First-principles data

Task: estimate the optB88-vdW//r2SCAN+rVV10 result for the reaction butanal → C4H7O* + H* (by C-H scission) on a-MoO₃ with 4.1 OH/nm² (Mo native oxide model) (supercell area of 1.46 nm²) (remark: r2SCAN+rVV10 missed its lab check on barriers; from a constrained structure, not a true saddle; its electronic state is in doubt; one patch of a glass that a learned potential made).
Answer: barrier height measured from the adsorbed state 2.21 eV and ΔETS (vs. separated reactants) 1.05 eV

Task: estimate the optB88-vdW//r2SCAN+rVV10 result for the reaction RuCp2 → C10H9Ru* + H* (by C-H scission, with further changes of bonds; RuCp2 = bis(cyclopentadienyl)ruthenium) on bare C54 TiSi₂(001) surface (supercell area of 1.57 nm²) (remark: r2SCAN+rVV10 missed its lab check on barriers; a higher saddle may lie on the way; includes a rearrangement of the surface; other bonds change too; the adsorbed molecule has a nearly broken bond; the slab has a lower form).
Answer: barrier height measured from the adsorbed state 0.34 eV

Task: estimate the r2SCAN+rVV10 result for the reaction C5H13O2Si* + H* → C3H8 + C2H6O2Si* at a full inhibitor layer of trimethoxy(propyl)silane (bound by Si(nPr)(OMe)3 + H* → SiC5H13O2* + CH4O; 2.8 per nm²) on a-SiO₂ (4.1 OH/nm²) (supercell area of 1.45 nm²) (remark: this method missed its lab check on layers' densities and losses; a higher saddle may lie on the way; one patch of a glass that a learned potential made; the slab has a lower form).
Answer: energy barrier 2.60 eV

Q: What does optB88-vdW//r2SCAN+rVV10 give for the reaction C4H9S* + H2O → BuSH + OH* at a full inhibitor layer of butanethiol (bound by BuSH + OH* → C4H9S* + H2O; 3.3 per nm²) on a-HfO₂ (6.7 OH/nm²) (supercell area of 1.19 nm²) (remark: r2SCAN+rVV10 missed its lab check on layers' densities and losses; from a constrained structure, not a true saddle; one patch of a glass that a learned potential made)?
A: The barrier height measured from the adsorbed state is 0.77 eV and the ΔETS (vs. separated reactants) is 0.17 eV.